formula, space group, case, functional, result
MnPdN2, I-42d, -, r2SCAN meta-GGA, a 4.579 angstrom; c lattice constant 8.468 angstrom; density ρ 7.086 g/cm^3
W3MoCu2Co10, P4/mmm, at p = 7.5 GPa, MACE-MPA-0 (machine-learned potential), average volume per atom 11.5 Å^3/atom